DFT results

bare rutile TiO2(110), ordered monolayer of the carboxylic acid C13H23F3O2 (R-COOH → RCOO* + H*, R = 12,12,12-trifluorododecyl, H* on a surface anion), 3.92 molecules per nm², 3 per cell
functional: optB88-vdW on rev-vdW-DF2 geometries
remark: this kind of calculation missed its lab check; sensitive to the slab's thickness; such changes were mostly too negative; not every molecule is bonded to the surface; protons moved, so the layer isn't quite the equation's product
work function shift ΔΦ on coating (vacuum-level step, excluding band bending): -0.63 eV

fully H-terminated diamond (111), i.e. one H atop each top-layer C, ordered monolayer of the alkene C20H40 (C-H* + R-CH=CH2 → C-CH2CH2R*, R = octadecyl), surface density 5.21 molecules per nm², 2 in each cell
functional: rev-vdW-DF2
remark: this kind of calculation missed its lab check; such changes were mostly too negative
work function shift ΔΦ on coating (vacuum-level step, excluding band bending): -0.46 eV